Calculated properties

Calculations on VHfS3Te (No. 156) ((0001) plane strained biaxially by -3%) with r2SCAN-L yield a net spin moment of 0.20 μ_B/atom.